First-principles data

crystal & space group & system & functional & remark & result \\
\hline
hafnium zirconate & P2$_{1}$ & Ca incorporated on the Zr sublattice (Ca$_{\mathrm{Zr}}$), an ordered alloy & HSE06 & the host's gap may be too narrow & (0/2-) defect level above the top of the valence band 1.10 eV; (0/2-) defect level below the bottom of the conduction band 4.64 eV \\
wurtzite gallium(III) nitride & P6$_{3}$mc & Zn–F complex (Zn$_{\mathrm{Ga}}$–F$_{\mathrm{i}}$), in its lowest form at each charge & r2SCAN & the pair may not be bound; not checked against measurements & (-/2-) defect level above the top of the valence band 0.94 eV; pressure coefficient of the (-1/-2) transition level relative to the valence band maximum -5 meV/GPa; pressure coefficient of E$_{C}$ − ε(-1/-2) 41 meV/GPa \\
alpha-Al2O3 & R-3c & In on Al's site, net spin 1 μB at charge +1 and 0 μB at charge 0 & HISS & this method missed its lab check & (+/0) defect level above the top of the valence band 0.66 eV; (+/0) defect level below the bottom of the conduction band 8.79 eV \\
Si2N2O & Cmc21 & P on Si's site, net spin 0 μB at charge -1 and 1 μB at charge -2 & r2SCAN & it has rearranged away from the named sites; one charge is never the lowest (negative U); this method missed its lab check & (-/2-) defect level above the top of the valence band 5.56 eV; (-/2-) defect level below the bottom of the conduction band 0.07 eV \\
monoclinic ZrO2 & P21/c & interstitial C, net spin 1 μB at charge +1 and 0 μB at charge 0 & r2SCAN & one charge is never the lowest (negative U); this method missed its lab check & (+/0) defect level above the top of the valence band 2.87 eV; (+/0) defect level below the bottom of the conduction band 1.28 eV \\
wurtzite AlN & P63mc & Si on Al's site next to a vacancy of N, net spin 0 μB at charge 0 and 1 μB at charge -1 & HISS & this method missed its lab check & (0/-) defect level above the top of the valence band 5.34 eV; (0/-) defect level below the bottom of the conduction band 1.28 eV \\
B1 magnesia & - & Al–Ga complex (Al$_{\mathrm{Mg}}$–Ga$_{\mathrm{Mg}}$), in its lowest form at each charge & r2SCAN & the pair may not be bound; not checked against measurements & (2+/0) defect level above the top of the valence band 4.52 eV; pressure coefficient of the (+2/0) transition level relative to the valence band maximum 37 meV/GPa; pressure coefficient of E$_{C}$ − ε(+2/0) 24 meV/GPa \\
vacancy of Pt beside an adatom of H in free-standing monolayer 1T-PtSe2 & - & - & dielectric-dependent range-separated hybrid r2SCAN & depends on the cell's size; an unsure charge correction; such values missed their lab check & (2+/+) defect level above the top of the valence band -0.12 eV; (2+/+) defect level below the bottom of the conduction band 2.59 eV; (+2/+1) transition level referenced to vacuum -6.56 eV \\
rutile TiO2 & P42/mnm & Zn on Ti's site, net spin 0 μB at charge 0 and 1 μB at charge -1, in a metastable form at charge -1 & HSE06 & one charge is never the lowest (negative U); depends on the cell's size & (0/-) defect level above the top of the valence band 3.06 eV; (0/-) defect level below the bottom of the conduction band 0.36 eV \\
an extra Zn atom in amorphous HfO2 & - & mean over cells' lowest sites & r2SCAN+rVV10 on r2SCAN geometries & not checked against measurements; a learned potential made the glass; charge or spin leaves the guest in some cells; a charge between them is left out, as it didn't stay on the guest & (2+/0) defect level above the top of the valence band 3.24 eV \\
Aurivillius-phase SBT & Cmc2$_{1}$ & interstitial Au (Au$_{\mathrm{i}}$) & DD-RSH-CAM & a lower state may be missing; spin-orbit coupling matters here, and is left out; less sure for a partly filled d or f shell; an unsure finite-size correction; this method missed its lab check & (5+/3+) defect level above the top of the valence band 1.25 eV; (5+/3+) defect level below the bottom of the conduction band 3.18 eV \\
CaF2 & Fm-3m & Br on F's site & G0W0@r2SCAN + r2SCAN relaxation energies & an unsure finite-size correction; a charge may not be stable; the host's gap may be too narrow; not converged with the cell's size; not checked against measurements & (2+/+) defect level above the top of the valence band 3.29 eV \\
tetragonal rutile stannic oxide & - & Ir incorporated on the Sn sublattice (Ir$_{\mathrm{Sn}}$), net spin 2 μB at charge +1 and 1 μB at charge 0 & r2SCAN & this method missed its lab check & (+/0) defect level above the top of the valence band 1.13 eV; (+/0) defect level below the bottom of the conduction band 0.65 eV \\
Al7BN8 & Cm & interstitial W, an ordered alloy & G0W0@r2SCAN + r2SCAN relaxation energies & a lower state may be missing; spin-orbit coupling matters here, and is left out; less sure for a partly filled d or f shell; the host's gap may be too narrow; not converged with the cell's size; not checked against measurements & (+/0) defect level above the top of the valence band 2.64 eV; (0/-) defect level above the top of the valence band 4.78 eV \\
single Ir impurity in OSG (SiCOH) with a CH3/Si ratio of 1 & - & mean over cells' lowest sites & r2SCAN & not checked against measurements; the glass is a bond-switching model & (+/0) defect level above the top of the valence band 2.38 eV; (0/-) defect level above the top of the valence band 3.68 eV \\
low quartz (silicon dioxide) & - & S–Sn complex (S$_{\mathrm{O}}$–Sn$_{\mathrm{Si}}$), net spin 1 μB at charge +3 and 0 μB at charge +2, in a metastable form at charge +3 & HISS & it has rearranged away from the named sites; one charge is never the lowest (negative U); an unsure charge correction; this method missed its lab check & (3+/2+) defect level above the top of the valence band 0.78 eV; (3+/2+) defect level below the bottom of the conduction band 8.19 eV \\